Simulation summary

an isolated slab with 8 metal-atom layers built from bulk P42/nmc HfO₂ in the (112) orientation (indexed on a 3.6 × 3.6 × 5.2 Å cell, at +3% biaxial strain, bare) was studied in LDA on r2SCAN+rVV10 geometries (remark: not checked against measurements), where its parent-crystal energy at the film's strain, referenced to the bulk monoclinic P21/c phase at zero strain equals 187.4 meV per cation.